Computed values

We ran r2SCAN on LaZr2Ir2 in I4/mmm (under 2 GPa) and found that its lattice constant a is 4.544 Å, its c-axis lattice parameter is 10.90 Å, its density is 10.42 g cm⁻³, its average nearest-neighbour interatomic distance is 2.806 Å, its minimum distance from Zr to its nearest neighbors is 2.682 Å and its distance from Zr to its farthest first-shell neighbor is 2.682 Å.
When B2NP in P-4m2 (-1.5% isotropic strain within the (110) plane) is calculated with GW (G0W0@r2SCAN), the theoretical E_g (direct) is 2.268 eV.
When Hf2RhAl3 in R-3m is calculated with MACE-MPA-0 (machine-learned potential), the single-crystal elastic constant C44 is 88.37 GPa, the Poisson's ratio ν_H in the Hill approximation is 0.258, the polycrystalline longitudinal sound velocity is 5.238 km/s, the polycrystalline transverse sound velocity is 2.990 km/s and the Debye temperature Θ_D from the average sound velocity is 385.8 K.
We ran r2SCAN on Rb2AsBr5 in I4mm and found that its volume is 36.9 Å^3/atom.
When PbZn3SSe3 in Pmm2 is calculated with r2SCAN, the minimum optical phonon frequency ω_min at the Γ point (imaginary modes negative) is 22.87 cm-1, the direction-averaged optical dielectric constant is 6.968 and the static refractive index n(0) averaged over directions is 2.640.
We ran optB86b-vdW on HfRhPtMg in I-4m2 and found that its heat of formation is -0.92 eV per atom.
We ran PBEsol on Ca2ZnO2Br2 in C2/m and found that its bulk elastic modulus is 49 GPa.
We ran vdW-DF-cx on SrBaNI in P-3m1 and found that its theoretical E_g (direct) is 1.063 eV.